DFT results

r2SCAN+rVV10 gives Cl6 K1 Re1 Tl1 [No. 163] a sizes of spin moments (with spin-orbit coupling, Re) of 1.77 μB.
r²SCAN gives Al1 Ir1 Mg1 Ni1 [No. 216] a sizes of spin moments (with spin-orbit coupling, Ni) of 0.35 μB.
r²SCAN gives InTiIrO6 [P42nm] a sizes of spin moments (with spin-orbit coupling, Ir) of 0.68 μB.
r²SCAN predicts that GaAm2SbO7 [Imma] has a sizes of spin moments (with spin-orbit coupling, Am) of 5.16 μB and a net spin moment (with spin-orbit coupling) of 11.70 μB per formula unit.
r²SCAN predicts that Bi2 Cr1 Zr4 [No. 140] has a sizes of spin moments (with spin-orbit coupling, Zr) of 0.28 μB, a sizes of spin moments (with spin-orbit coupling, Cr) of 1.88 μB and a net spin moment (with spin-orbit coupling) of 0.06 μB per formula unit.
r2SCAN+rVV10 gives Np1 Pb2 Rb3 Se6 [No. 12] a sizes of spin moments (with spin-orbit coupling, Np) of 2.76 μB and a net spin moment (with spin-orbit coupling) of 2.47 μB per formula unit.
r2SCAN+U gives F4 Tl2 V1 [No. 139] a sizes of spin moments (with spin-orbit coupling, V) of 2.24 μB.
r2SCAN+U+rVV10 predicts that vacancy-ordered double perovskite Cs2CrI6 [Fm-3m] has a sizes of spin moments (with spin-orbit coupling, Cr) of 3.18 μB.
r²SCAN predicts that Ag1 Pt3 [No. 123] has a sizes of spin moments (with spin-orbit coupling, Pt) of 0.00 μB.
r2SCAN+U predicts that ZnNiPuO6 [C2/c] has a sizes of spin moments (with spin-orbit coupling, Ni) of 1.00 μB and a sizes of spin moments (with spin-orbit coupling, Pu) of 1.08 μB.
r2SCAN+U predicts that O6 Sc1 Ta1 V1 [No. 102] has a sizes of spin moments (with spin-orbit coupling, V) of 0.82 μB and a net spin moment (with spin-orbit coupling) of 1.00 μB per formula unit.
r2SCAN+rVV10 predicts that Np1 Rb3 Te8 Y3 [No. 166] has a sizes of spin moments (with spin-orbit coupling, Np) of 3.11 μB and a net spin moment (with spin-orbit coupling) of 2.91 μB per formula unit.
r2SCAN+rVV10 gives Br3 Ca2 Eu1 Sb1 [No. 123] a sizes of spin moments (with spin-orbit coupling, Eu) of 6.85 μB.
r2SCAN+rVV10 gives Cs2 I6 Li1 Ru1 [No. 164] a sizes of spin moments (with spin-orbit coupling, Ru) of 0.80 μB.
r2SCAN+rVV10 predicts that Ag3 Ce1 I8 [No. 166] has a sizes of spin moments (with spin-orbit coupling, I) of 0.04 μB and a net spin moment (with spin-orbit coupling) of 0.55 μB per formula unit.
r²SCAN gives Ba1 N4 Ni1 Pu2 [No. 63] a sizes of spin moments (with spin-orbit coupling, Ni) of 0.95 μB, a sizes of spin moments (with spin-orbit coupling, Pu) of 3.28 μB, a sizes of spin moments (with spin-orbit coupling, N) of 0.26 μB and a net spin moment (with spin-orbit coupling) of 5.71 μB per formula unit.
r²SCAN predicts that Li2 Na2 Pa1 Se4 [No. 12] has a sizes of spin moments (with spin-orbit coupling, Pa) of 0.89 μB and a net spin moment (with spin-orbit coupling) of 0.93 μB per formula unit.
r²SCAN predicts that Al2 Au1 Cr1 [No. 123] has a sizes of spin moments (with spin-orbit coupling, Cr) of 3.00 μB.
r2SCAN+U+rVV10 gives I6 Mg2 Ni1 [No. 162] a sizes of spin moments (with spin-orbit coupling, Ni) of 1.55 μB.
r²SCAN predicts that Pd2 Pt3 V3 [No. 71] has a sizes of spin moments (with spin-orbit coupling, V) of 1.64 μB.
r2SCAN+rVV10 gives Gd1 Te3 [No. 63] a sizes of spin moments (with spin-orbit coupling, Gd) of 7.04 μB.
r²SCAN predicts that TaFeB4 [P6/mmm] has a sizes of spin moments (with spin-orbit coupling, Fe) of 2.76 μB.
r2SCAN+rVV10 predicts that Na2AgPuBr8 [P2/m] has a sizes of spin moments (with spin-orbit coupling, Ag) of 0.29 μB, a sizes of spin moments (with spin-orbit coupling, Pu) of 3.81 μB and a net spin moment (with spin-orbit coupling) of 0.94 μB per formula unit.
r²SCAN gives F6 Fr1 Re1 [No. 166] a sizes of spin moments (with spin-orbit coupling, Re) of 0.88 μB and a net spin moment (with spin-orbit coupling) of 1.93 μB per formula unit.
r²SCAN gives Co4 Pt1 Ti1 [No. 216] a sizes of spin moments (with spin-orbit coupling, Ti) of 0.74 μB, a sizes of spin moments (with spin-orbit coupling, Co) of 1.91 μB, a sizes of spin moments (with spin-orbit coupling, Pt) of 0.26 μB and a net spin moment (with spin-orbit coupling) of 6.50 μB per formula unit.
r2SCAN+rVV10 gives Bi2 Cs2 Mn1 S5 [No. 62] a sizes of spin moments (with spin-orbit coupling, Mn) of 4.12 μB.
r²SCAN gives Fe2 Si1 W1 [No. 123] a sizes of spin moments (with spin-orbit coupling, Fe) of 2.06 μB.
r²SCAN gives As3 U1 Y2 [No. 139] a sizes of spin moments (with spin-orbit coupling, U) of 2.19 μB and a net spin moment (with spin-orbit coupling) of 2.62 μB per formula unit.
r2SCAN+rVV10 gives TlPbRuCl6 [P-31c] a sizes of spin moments (with spin-orbit coupling, Ru) of 0.63 μB and a net spin moment (with spin-orbit coupling) of 0.99 μB per formula unit.
r2SCAN+U predicts that NaNi2AtO6 [R3] has a sizes of spin moments (with spin-orbit coupling, Ni) of 1.67 μB.
r²SCAN predicts that As2 Cu1 O7 Pb1 [No. 14] has a sizes of spin moments (with spin-orbit coupling, Cu) of 0.70 μB.
r²SCAN gives Cu1 Gd1 Sn1 [No. 186] a sizes of spin moments (with spin-orbit coupling, Gd) of 7.08 μB.